Computed values

Formula & System & Method & Remark & Ru 3d5/2 core-level binding energy relative to EF (calibrated against one experimental peak) [eV] & EB(Ru 3d5/2) − EB(substrate Ru 3d5/2) [eV] \\
\hline
bare Ru(0001) surface & Ru atom (in C9H9O3Ru; bonded to 7 C) of the adsorbed product of the step Ru(dmbd)(CO)3 → C9H9O3Ru* + H* (Ru(dmbd)(CO)3 dissociates at a C-H bond of one of the diene's methyls; dmbd = 2,3-dimethylbutadiene), adsorbed at an areal density of 0.99/nm² & RPBE ΔSCF on r2SCAN+rVV10 geometries & its lab check passed, but had no case like this; the product may have lower forms; a charge-transfer final state, so the main line may lie higher; less sure for a transition metal in a compound & 281.15 & 1.16 \\